Calculated properties

HSE06 ΔSCF on r2SCAN geometries gives an O atom (neighbours In at 2.02 Å (which has 5 O), In at 2.05 Å (5 O), In at 2.17 Å (5 O); 2.24 Å from the defect) at an O vacancy (charge +2; the missing O was bonded to 3 In; nearest metals In at 2.3 Å, In at 2.6 Å, In at 2.7 Å, Ga at 2.8 Å and Ga at 3.1 Å) in amorphous InGaZnO$_{4}$ cooled from the melt at 3 K/ps (remark: not checked against measurements; a learned potential made the glass; without the cell's charged background, about 0.2 eV higher per unit of positive charge) an O 1s binding energy relative to the average for oxygen in the defect-free film of -0.09 eV.